Calculated properties

InAlSTe [Pm] by PBEsol -> mean electronic relative permittivity 13.55, long-wavelength refractive index (mean over directions) 3.681
Na2WO2F4 [C2/m] by LDA -> mean electronic relative permittivity 2.434, long-wavelength refractive index (mean over directions) 1.560
Mg5SSe4 [Immm, No. 71] by AK13 -> mean electronic relative permittivity 4.927, long-wavelength refractive index (mean over directions) 2.220
ZnSiPAs [I2_12_12_1, No. 24] by PBEsol (remark: doubtful) -> mean electronic relative permittivity 11.80, long-wavelength refractive index (mean over directions) 3.436